Computed values

- I adsorbed on clean Pt(111), coverage 1.2 nm⁻², surface unit cell of 0.80 nm²: r2SCAN+rVV10 (remark: r2SCAN+rVV10's magnetism here may be an artefact) number of back bonds broken in the simulation cell 0.0
- aqueous Nb–N bond scission via acid hydrolysis with H₃O⁺ in a NbO(OH)₂-NHNbO(OH)₂ cluster representing the oxidized surface of niobium nitride, 3 further explicit waters, etchant at 1 mol/L, hydrolysis: ωB97M-V/SMD//B3LYP-D4 (remark: this method missed its lab check; the change with temperature is unreliable; rough, as its top isn't a saddle; the metal has fewer neighbors than in many solids, so may react far more easily than its film; the metal may hold too few waters; ωB97M-V's barriers on metals are below measured ones; forms with a further bridge, which can be much lower, were left out) effective activation Gibbs energy at 80 °C (maximum rise above the lowest preceding minimum, reactants included) 30.6 kJ mol⁻¹, decadic logarithm of the Eyring–Polanyi rate per bond in s⁻¹ at 80 °C with etchant at 1 mol dm⁻³ 8.3, effective activation Gibbs energy at 160 °C (maximum rise above the lowest preceding minimum, reactants included) 29.0 kJ mol⁻¹, decadic logarithm of the Eyring–Polanyi rate per bond in s⁻¹ at 160 °C with etchant at 1 mol dm⁻³ 9.5
- bare copper(111), bis(cyclopentadienyl)ruthenium adsorbed on a full inhibitor layer of acetic acid (bound by AcOH → C2H3O2* + ½ H2; 6.7 per nm²), 1.48 nm² surface unit cell: rev-vdW-DF2//r2SCAN+rVV10 (remark: not checked against measurements) adsorption energy for molecular (undissociated) adsorption, negative if favourable -0.36 eV
- wurtzite GaN (P6$_{3}$mc, hexagonal), $\mathrm{Mn_{Ga}}$ center, μ$_{tot}$(q = +2) = 2 μB, μ$_{tot}$(q = +1) = 3 μB: r²SCAN total mass-weighted distortion ΔQ (+2/+1) 1.32 amu^½ Å, maximum displacement of any atom between the q = +2 and q = +1 geometries 0.13 Å
- amorphous oxide of In and Zn in the atomic ratio 1:3, Zn atom (bonded to 4 O; 3.75 Å from the defect) at interstitial H (charge +1; as a hydroxyl; nearest metals Zn at 2.1 Å, Zn at 2.4 Å, In at 2.6 Å, In at 2.7 Å and Zn at 2.7 Å): HSE06 on r2SCAN geometries (remark: such values missed their lab check; a learned potential made the glass; includes a lasting rearrangement of the glass) ⁶⁷Zn NQCC (C_Q) 15.4 MHz
- alpha-Al$_{2}$O$_{3}$ (R-3c, rhombohedral), $\mathrm{P_{O}}$ center: HSE (remark: not checked against measurements) emission linewidth at 300 K for hole capture by the -1 charge state 0.77 eV
- Hf$_{0.75}$Zr$_{0.25}$O$_{2}$:Sc (6.25 cat%) in the monoclinic P21/c phase with compensating V_O on 1.56% of sites, zero stress, one Hf$_{23}$Zr$_{7}$Sc$_{2}$O$_{63}$ special quasirandom structure (SQS): DFT-LDA (remark: not checked against measurements) calculated energy band gap (counting any defect levels) 3.52 eV
- an isolated pair of neutral Cl and Hf atoms, lowest electronic state found, head-on collision, by centre-of-mass energy: scalar-relativistic PBE0 (remark: not checked against measurements; lacks spin-orbit coupling, which matters here) closest-approach distance at 1 eV 1.721 Å, closest-approach distance at 3 eV 1.665 Å, closest-approach distance at 10 eV 1.532 Å, closest-approach distance at 30 eV 1.331 Å, closest-approach distance at 100 eV 1.059 Å